We ran r²SCAN on Ta at the W position in ordered W0.5Mo0.5O3 (P4mm) (1 in every 4 substituted) and found that its a is 5.322 Å and its change in cell volume per atom is 0.903 %.
When C at the N position (next to 4 Ge) in ordered Sn0.5Ge2.5N4 (R-3m) (1 in every 16 substituted) is calculated with GGA-PBEsol, the a is 5.907 Å, the c lattice constant is 14.73 Å, the average distance from the dopant site to its 4 nearest neighbors is 2.044 Å and the change in cell volume per atom is 0.871 %.